DFT results

In2Ga3P3As2 (#8), Cd-for-Ga substitution (CdGa) (site 2 of 3), sublattice concentration 1/9; PBEsol (remark: doubtful); ΔE_sub 0.9 eV
Mg3N2 (Ia-3), Ru substituting for Mg, 1 in 24; PET-OMAD-S+D3(BJ) (machine-learned potential); ΔE_sub 4.8 eV
K2AgSb (#63), Cd-for-Ag substitution (CdAg), sublattice concentration 1/8; PBEsol (remark: doubtful); ΔE_sub 0.5 eV
TiWN (I41md), S substituting for N, 1 in 10; optB88-vdW (remark: doubtful: it includes the strain energy of another functional's geometry); ΔE_sub 3.0 eV
Y4AsSe3 (Pm-3m), Te substituting for Se, 1 in 12; N12 (remark: doubtful: it includes the strain energy of another functional's geometry); ΔE_sub 1.2 eV
KHO (P21/c), Rb incorporated on the K sublattice, 1 in 24; PET-OMat-S (machine-learned potential) (remark: doubtful: the cells may differ in a second way, such as a distortion that only some of them made, so their differences needn't come from the stated change); ΔE_sub 0.2 eV
LiHAlPO5 (#2), Sb-for-P substitution (SbP), sublattice concentration 1/4; r2SCAN+D3(BJ); ΔE_sub 5.6 eV
Fe13Ge3 (#221), Au-for-Ge substitution (AuGe), sublattice concentration 1/6; PET-OMat-S (machine-learned potential); ΔE_sub 1.3 eV
stannite copper zinc germanium sulfide, Pb-for-Ge substitution (PbGe), sublattice concentration 1/4; PBEsol; ΔE_sub 1.1 eV
davemaoite (calcium metasilicate) (#221), Ba-for-Ca substitution (BaCa), sublattice concentration 1/8; r2SCAN+D3(BJ); ΔE_sub 2.3 eV
Hf4CuP (#124), Zn-for-Cu substitution (ZnCu), sublattice concentration 1/4; PBEsol; ΔE_sub -0.1 eV
ZrSiO4 (I41/amd), Bi substituting for Si, 1 in 8; HSE06; ΔE_sub 9.8 eV
lead dioxide (#62), Ru-for-Pb substitution (RuPb), sublattice concentration 1/8; r2SCAN+SOC (remark: doubtful: it includes the strain energy of another functional's geometry); ΔE_sub -0.7 eV
A15 Ta3Au, Re-for-Ta substitution (ReTa), sublattice concentration 1/24; r2SCAN+rVV10; ΔE_sub 0.1 eV
Ti6Al7 (R-3m), Zn substituting for Al (6-fold site), 1 in 28; r2SCAN; ΔE_sub 0.1 eV
Si (P21/m), C substituting for Si (site 6 of 9), 1 in 36; AM05 (remark: doubtful: it includes the strain energy of another functional's geometry); ΔE_sub 1.6 eV
Cs2CuAuCl6 (I4/mmm), Se substituting for Cl (next to 1 Au), 1 in 18; r2SCAN; ΔE_sub 2.0 eV
α2-trititanium aluminide, Ir-for-Ti substitution (IrTi), sublattice concentration 1/18; BEEF-vdW; ΔE_sub -0.9 eV
ScRu2RhGa4 (R-3m), Si substituting for Ga (next to 6 Ga, 3 Rh, 4 Ru and 1 Sc), 1 in 16; HSE06 (remark: doubtful: it includes the strain energy of another functional's geometry); ΔE_sub -0.1 eV
In5Al3P7As (#160), Sb-for-P substitution (SbP) (site 6 of 7), sublattice concentration 1/28; r2SCAN; ΔE_sub 0.9 eV
Cu2Al3 (#164), As-for-Cu substitution (AsCu), sublattice concentration 1/12; PBEsol (remark: doubtful); ΔE_sub 1.3 eV
Ba2CdAsBi (#36), C-for-As substitution (CAs), sublattice concentration 1/6; r2SCAN; ΔE_sub 5.0 eV
TiMo2S6 (#8), Bi-for-Mo substitution (BiMo) (site 2 of 2), sublattice concentration 1/6; TM (remark: doubtful: it includes the strain energy of another functional's geometry); ΔE_sub 4.3 eV
PdNiZn5 (#123), Al-for-Ni substitution (AlNi), sublattice concentration 1/4; PBEsol; ΔE_sub 0.8 eV